DFT results

Crystal	Symmetry	Theory	Remark	Energy of mixing from W2MoSi6 and W2MoGe6 in the C222 structure [meV/atom]
W2MoSiGe5	C2	PBE0	doubtful: it includes the strain energy of another functional's geometry	17.03
W₂MoSi₃Ge₃	C2	HSEsol	doubtful: it includes the strain energy of another functional's geometry	27.80